First-principles data

We ran r2SCAN on As$_2$SeS$_2$ (Pmn2$_1$, #31) and found that its optical dielectric constant calculated with r2SCAN is 6.69.

When Rb2TlP7 (P1) is calculated with r2SCAN+rVV10, the pressure coefficient of the mean refractive index is 104.44 10⁻³ per GPa, the highest AO figure of merit for longitudinal acoustic waves is 468.92 10⁻¹⁵ s³/kg and the largest Brillouin scattering figure of merit n⁷p²/ρv is 4807.5 10⁻⁹ m² s/kg.